Formula; System; Theory; Bond length N-Ti (at the defect) [Å]
monoclinic Ga2O3; N-for-O substitution next to a Ti-for-Ga substitution, charge 0, at a 3-fold site of O and a 6-fold site of Ga, Cs symmetry; HSE06 at r²SCAN's lattice; 1.780